First-principles data

## SiSeS [Cmmm], F$_{\mathrm{S}}$, in the growth environment that most promotes this defect
r2SCAN+rVV10 with HSE06 band edges results
defect formation energy at mid-gap: 1.52 eV

## Bi$_{2}$Se$_{2}$S [R3m], F$_{\mathrm{Se}}$, 3a (0, 0, 0.39), allowed μ$_{i}$ giving the lowest defect ΔH$_{f}$
r2SCAN+rVV10 with HSE06 band edges results
defect formation energy at mid-gap: 0.39 eV

## ScY$_{3}$O$_{6}$ [Cmc2$_{1}$], Mg$_{\mathrm{Y}}$, 8b position, fractional coordinates 0.2, 0.39, 0.05, optimal growth conditions for forming the defect
r2SCAN with HSE06 band edges results
defect formation energy at mid-gap: 0.44 eV

## Be$_{2}$Na$_{4}$K$_{2}$O$_{5}$ [P4$_{2}$/mnm], v$_{\mathrm{Be}}$, in the growth environment that most promotes this defect
r2SCAN with HSE06 band edges results
defect formation energy at mid-gap: 1.39 eV

## Cd4TeSe3 [R3m], Li on Cd's site, site 3a at 0 0 0.75, in the growth that favours it most
r2SCAN+rVV10 with HSE06 band edges results
defect formation energy at mid-gap: 0.29 eV

## zinc-blende GaAs [F-43m], interstitial H, in the growth that favours it most
r2SCAN with HSE06 band edges results
defect formation energy at mid-gap: 2.16 eV

## Cu$_{2}$BaGeSe$_{4}$ [P3$_{1}$21], Cr$_{\mathrm{Cu}}$, in the growth environment that most promotes this defect
r2SCAN+rVV10 with HSE06 band edges results
defect formation energy at mid-gap: 1.46 eV

## MgCd2ZnTe4 [I-4], Li on Cd's site, site 2c at 0 0.5 0.25, in the growth that favours it most
r2SCAN+rVV10 with HSE06 band edges results
defect formation energy at mid-gap: 0.12 eV

## IrS2 [Pnma], O on S's site, site 4c at 0.49 0.25 0.72, in the growth that favours it most
r2SCAN with HSE06 band edges results
defect formation energy at mid-gap: 0.91 eV

## tetragonal CdP$_{2}$, Se$_{\mathrm{P}}$, 8b position, fractional coordinates 0.02, 0.02, 0.63, optimal growth conditions for forming the defect
r2SCAN with HSE06 band edges results
remark: further charges may be stable
defect formation energy at mid-gap: 1.47 eV

## hexagonal TiBaO$_{3}$ [P6$_{3}$/mmc], Ta$_{\mathrm{Ti}}$, 2a (0, 0, 0), allowed μ$_{i}$ giving the lowest defect ΔH$_{f}$
r2SCAN with HSE06 band edges results
remark: The perfect crystal gains by a distortion that a defect or a carrier set off in another calculation, so it is probably unstable at 0 K, and these numbers are for the undistorted form
defect formation energy at mid-gap: -1.37 eV

## AlYSr$_{2}$Te$_{5}$ [Cmc2$_{1}$], Pr$_{\mathrm{Y}}$, in the growth environment that most promotes this defect
r2SCAN+rVV10 with HSE06 band edges results
defect formation energy at mid-gap: 0.28 eV